Formula & Space group & Theory & Result \\
\hline
Al$_{2}$Zr$_{5}$C$_{3}$ & R$\bar{3}$m & r2SCAN & optical reflectivity R at 450 nm 45 %; optical reflectivity R at 550 nm 42 %; optical reflectivity R at 633 nm 44 %; optical reflectivity R at 650 nm 45 % \\
AuMo$_{2}$Nb$_{3}$ & P4/mmm & r2SCAN & imaginary part of the interband dielectric function at 3 eV 21; imaginary part of the interband dielectric function at 5 eV 15 \\
Ba3FeF9 & Pnma & r2SCAN+U shifted to the HSE06 gap & index of refraction for a-polarized light (589 nm) 1.55; real part of the refractive index for E ∥ b at 589 nm 1.54; n$_{c}$(589 nm) 1.55 \\
In$_{3}$MgSr$_{2}$ & Fmmm & r2SCAN & first-neighbor distance r(Mg–In) 2.90 angstrom; shortest In–In distance 2.93 angstrom; first-neighbor distance r(Sr–In) 3.56 angstrom \\